Calculated properties

compound, space group, system, method, remark, result
tetragonal Sc₂MoMn, "P4mm, no. 99", "(110) surface plane, 4.3 Å thin film", HSE06, -, E_vac − EF 3.79 eV
tetragonal La₂ScTe₂S₂, "I4/mmm, no. 139", "(100) surface plane, 11.9 Å thin film", r2SCAN, -, E_vac − EF 3.06 eV
orthorhombic Fe₅Ni₃B₄, "Amm2, no. 38", -, PBEsol, -, magnetic moment 0.72 μB per atom
trigonal LaYZn₂In₂, "P3̄m1, no. 164", "(112̄0) surface plane, 9.3 Å thin film", HSE06, -, DOS within ~0.2 eV of EF 0.538 states/eV per atom
sulphotsumoite (Bi₃Te₂S), -, "zinc at the bismuth position (next to 3 Bi), 5.56% Zn doping", PBEsol+D3(BJ), "doubtful: the moment doesn't fit the electron count, so bands are partly filled on this k-mesh", total magnetic moment per cell 0.517 Bohr magnetons; max. atomic spin moment ms 0.036 Bohr magnetons
Y2ScIn3Se6, C2/m, -, PBEsol, -, computed largest Eg near the Fermi energy 0.212 eV; computed highest occupied to lowest unoccupied eigenvalue gap 0.212 eV
orthorhombic Ru₃CoRh₂Al₆, "Cmmm, no. 65", -, r2SCAN, -, DOS within ~0.4 eV of EF 0.431 states/eV per atom
triclinic YPSe₄, "P1̄, no. 2", "sheet, 1-layer", PET-MAD-S 1.6+D3(BJ) (machine-learned potential), -, enthalpy of formation -0.95 eV atom⁻¹
rhombohedral SrCaPI, "R3m, no. 160", -, HSE06, -, computed largest Eg near the Fermi energy 2.377 eV; computed highest occupied to lowest unoccupied eigenvalue gap 2.377 eV
orthorhombic Ca₂MgCu₃Sn₄, "C222, no. 21", "lithium at the calcium position, 1 out of 6", PBEsol, -, energy of substitution 1.64 eV
CoPt8, I4/mmm, -, EAM (force field), without LO-TO splitting, ω_max(Γ) 194 cm-1
rhombohedral PdNiF₆, "R3̄, no. 148", "(112̄0) surface plane, 9.8 Å thin film", PBEsol+DMFT, -, maximum long-time d-shell magnetic moment in the paramagnetic phase 1.932 Bohr magnetons; max. instantaneous d moment 1.952 Bohr magnetons